First-principles data

[DFT-r2SCAN] Sc4C2O (space group R-3m): L* = 64, a* coordinate in CIELAB color space = -3, CIELAB b* (+ yellow, − blue) = -1, CIE 1976 a,b chroma = 3
[DFT-r2SCAN] Lu6FeSb2 (space group P-62m): L* = 71, a* coordinate in CIELAB color space = 2, CIELAB b* (+ yellow, − blue) = 1, CIE 1976 a,b chroma = 2
[r²SCAN+rVV10] Sr2Sc2Bi2P (space group I4/mmm): L* = 68, a* coordinate in CIELAB color space = 2, CIELAB b* (+ yellow, − blue) = -6, CIE 1976 a,b chroma = 7
[DFT-r2SCAN] TiNb6Rh2 (space group C2/m): L* = 85, a* coordinate in CIELAB color space = 0.00, CIELAB b* (+ yellow, − blue) = 7, CIE 1976 a,b chroma = 7
[DFT-r2SCAN] Ti5Nb5P6 (space group Amm2): L* = 79, a* coordinate in CIELAB color space = 2, CIELAB b* (+ yellow, − blue) = 1, CIE 1976 a,b chroma = 3
[DFT-r2SCAN] ZrPdCu2 (space group Cmcm): L* = 79, a* coordinate in CIELAB color space = -2, CIELAB b* (+ yellow, − blue) = 2, CIE 1976 a,b chroma = 3
[DFT-r2SCAN] TmOs2Si2 (space group I4/mmm): L* = 67, a* coordinate in CIELAB color space = 2, CIELAB b* (+ yellow, − blue) = 1, CIE 1976 a,b chroma = 3
[DFT-r2SCAN] SrY3Al8 (space group R3m): L* = 83, a* coordinate in CIELAB color space = -3, CIELAB b* (+ yellow, − blue) = 5, CIE 1976 a,b chroma = 6
[DFT-r2SCAN] SrYGa3 (space group Cmcm): L* = 76, a* coordinate in CIELAB color space = -2, CIELAB b* (+ yellow, − blue) = 9, CIE 1976 a,b chroma = 9
[DFT-r2SCAN] Pd4AuBi (space group C2/m): L* = 82, a* coordinate in CIELAB color space = -1, CIELAB b* (+ yellow, − blue) = 6, CIE 1976 a,b chroma = 6
[DFT-r2SCAN] cupric selenide (space group P6_3mc): L* = 83, a* coordinate in CIELAB color space = 13, CIELAB b* (+ yellow, − blue) = 57, CIE 1976 a,b chroma = 58
[DFT-r2SCAN] Co4Al13 (space group C2/m): L* = 77, a* coordinate in CIELAB color space = -1, CIELAB b* (+ yellow, − blue) = 0.00, CIE 1976 a,b chroma = 1
[DFT-r2SCAN] CeRhSb (space group Pnma): L* = 73, a* coordinate in CIELAB color space = 0.00, CIELAB b* (+ yellow, − blue) = 2, CIE 1976 a,b chroma = 2
[DFT-r2SCAN] Ru3PtGa4 (space group Pmmm): L* = 73, a* coordinate in CIELAB color space = -4, CIELAB b* (+ yellow, − blue) = 0.00, CIE 1976 a,b chroma = 4
[DFT-r2SCAN] Sc3RhPd2Sn3 (space group P-62m): L* = 78, a* coordinate in CIELAB color space = -2, CIELAB b* (+ yellow, − blue) = 6, CIE 1976 a,b chroma = 7
[DFT-r2SCAN] ZrPd5Au2 (space group Pbam): L* = 80, a* coordinate in CIELAB color space = 2, CIELAB b* (+ yellow, − blue) = 1, CIE 1976 a,b chroma = 2
[r²SCAN+rVV10] LaTeS (space group P4/nmm): L* = 68, a* coordinate in CIELAB color space = 5, CIELAB b* (+ yellow, − blue) = 26, CIE 1976 a,b chroma = 26
[r²SCAN+rVV10] Ba5Te4I (space group Immm): L* = 45, a* coordinate in CIELAB color space = 0.00, CIELAB b* (+ yellow, − blue) = -12, CIE 1976 a,b chroma = 12
[DFT-r2SCAN] Au3Zn7 (space group C2/m): L* = 91, a* coordinate in CIELAB color space = 0.00, CIELAB b* (+ yellow, − blue) = 2, CIE 1976 a,b chroma = 2
[DFT-r2SCAN] ZrTiCo4 (space group F-43m): L* = 80, a* coordinate in CIELAB color space = 2, CIELAB b* (+ yellow, − blue) = -1, CIE 1976 a,b chroma = 3
[DFT-r2SCAN] Ca5YAg6 (space group Cmmm): L* = 82, a* coordinate in CIELAB color space = -6, CIELAB b* (+ yellow, − blue) = 14, CIE 1976 a,b chroma = 15
[DFT-r2SCAN] YRhGa2 (space group Cmcm): L* = 77, a* coordinate in CIELAB color space = 4, CIELAB b* (+ yellow, − blue) = 5, CIE 1976 a,b chroma = 6
[DFT-r2SCAN] Pd5Bi4 (space group C2/m): L* = 83, a* coordinate in CIELAB color space = -1, CIELAB b* (+ yellow, − blue) = 3, CIE 1976 a,b chroma = 3
[DFT-r2SCAN] ZrTa2W (space group P4/mmm): L* = 79, a* coordinate in CIELAB color space = 1, CIELAB b* (+ yellow, − blue) = 3, CIE 1976 a,b chroma = 3
[DFT-r2SCAN] La2Rh4Ga3Sn (space group P-4m2): L* = 79, a* coordinate in CIELAB color space = -3, CIELAB b* (+ yellow, − blue) = 4, CIE 1976 a,b chroma = 5
[DFT-r2SCAN] Ru3Al2Ge (space group Cmmm): L* = 62, a* coordinate in CIELAB color space = -4, CIELAB b* (+ yellow, − blue) = -14, CIE 1976 a,b chroma = 14
[r²SCAN+rVV10] Sc6Bi2Sb3Te (space group C2/m): L* = 72, a* coordinate in CIELAB color space = -1, CIELAB b* (+ yellow, − blue) = -1, CIE 1976 a,b chroma = 1
[DFT-r2SCAN] Lu3Cu4Ge4 (space group Immm): L* = 74, a* coordinate in CIELAB color space = 4, CIELAB b* (+ yellow, − blue) = -1, CIE 1976 a,b chroma = 4
[DFT-r2SCAN] YNi4Zn (space group Cmmm): L* = 83, a* coordinate in CIELAB color space = -2, CIELAB b* (+ yellow, − blue) = 5, CIE 1976 a,b chroma = 5
[DFT-r2SCAN] Sc3AuC (space group I4/mcm): L* = 72, a* coordinate in CIELAB color space = -6, CIELAB b* (+ yellow, − blue) = -1, CIE 1976 a,b chroma = 6
[DFT-r2SCAN] Ir2ZnAl8 (space group C2/m): L* = 79, a* coordinate in CIELAB color space = -2, CIELAB b* (+ yellow, − blue) = 1, CIE 1976 a,b chroma = 2
[DFT-r2SCAN] Mo3Ir5 (space group Amm2): L* = 83, a* coordinate in CIELAB color space = 1, CIELAB b* (+ yellow, − blue) = -1, CIE 1976 a,b chroma = 2